Computed values

A complex of a N-on-O substitution and a Mg-on-Hf substitution in monoclinic hafnia [P21/c, #14] was studied in HSE06, where its metastable acceptor ionization energy (-/0) equals 2.67 eV, its metastable (-/0) acceptor level below the conduction band equals 3.02 eV, its metastable (2-/-) double acceptor level above the valence band equals 2.49 eV, its metastable (2-/-) double acceptor level below the conduction band equals 3.20 eV, its metastable (3-/2-) triple acceptor level above the valence band equals 2.55 eV and its metastable (3-/2-) triple acceptor level below the conduction band equals 3.14 eV.
Ga on Al's site next to Si on Al's site in α-Al2O3 [R-3c] was studied in r²SCAN, where its metastable (0/+) donor level above the valence band equals 6.43 eV, its metastable acceptor ionization energy (-/0) equals 5.96 eV and its metastable (2-/-) double acceptor level above the valence band equals 6.96 eV.